DFT results

rev-vdW-DF2//r2SCAN+rVV10 run on Pt(MeCp)Me3 adsorbed on hydroxylated monoclinic HfO2(-111), with 2.3 terminal OH, 2.3 bridging OH and 2.3 H2O per nm², intact molecule, surface coverage 0.76 nm^-2 (remark: not checked against measurements) finished: adsorption energy (negative if bound) = -0.63 eV
ωB97M-V//r2SCAN+rVV10 run on H2O adsorbed on Si(100)-(2×1), with one H on each dimer atom, coverage 0.85 per nm², intact (remark: not checked against measurements) finished: adsorption energy (negative if bound) = -0.26 eV
rev-vdW-DF2//r2SCAN+rVV10 run on EtI adsorbed on amorphous Al2O3 with 7.2 OH per nm², intact molecule, surface coverage 0.90 nm^-2 (remark: not checked against measurements; one small patch, and a learned potential made the glass; the surface is metastable, as it has a lower form) finished: adsorption energy (negative if bound) = -0.59 eV
r2SCAN+rVV10 run on SiMe3F adsorbed on Ru(0001), with a full layer of H in fcc hollows, intact molecule, surface coverage 0.99 nm^-2 (remark: not checked against measurements) finished: adsorption energy (negative if bound) = -0.40 eV
r2SCAN+rVV10//rev-vdW-DF2 run on NO/Ir(111) (methylcyclopentadienyl precoverage 1.9 nm⁻²), lateral cell area: 1.61 nm² (remark: the same calculation in rev-vdW-DF2 missed its lab check on clean surfaces) finished: adsorption energy (negative if bound) = -2.34 eV
RPBE-D3//r2SCAN+rVV10 run on Zr(NEtMe)4 adsorbed on α-cristobalite SiO2(101) with 4.9 Si-CH3 per nm², intact molecule, surface coverage 0.61 nm^-2 (remark: not checked against measurements) finished: adsorption energy (negative if bound) = -0.67 eV
RPBE//rev-vdW-DF2 run on MoCp(CO)2(NO) adsorbed on Mo(110) (remark: the same calculation in rev-vdW-DF2 missed its lab check; some starts fell apart, so it may be short-lived) finished: adsorption energy (negative if bound) = -3.51 eV, formation energy (against Mo(s), CH4(g), H2O(g), NH3(g) and H2(g)) = 8.99 eV